Calculated properties

PBE0-D3(BJ)//ωB97X-D3(BJ) predicts that H atom loss from gaseous SiH₃Br to form SiH₂Br (remark: not checked against measurements) has a ΔE_diss(0 K) of 3.65 eV.
B2GP-PLYP-D3(BJ)//ωB97X-D3(BJ) predicts that the gas-phase dissociation SiH(OEt)2 → Si(OEt)2 + H (remark: not checked against measurements) has a ΔE_diss(0 K) of 1.70 eV.